Within EAM (force field), FeNi (Pm-3m) (remark: doubtful: the cell and its end members may not have kept one structure) is found to have an energy of mixing from Fe and Ni in the Im-3m structure of -52.87 meV/atom. FeNi3 (Fm-3m) was studied in PBEsol (remark: doubtful: the cell and its end members may not have kept one structure), where its energy of mixing from Fe and Ni in the Im-3m structure equals -40.94 meV/atom.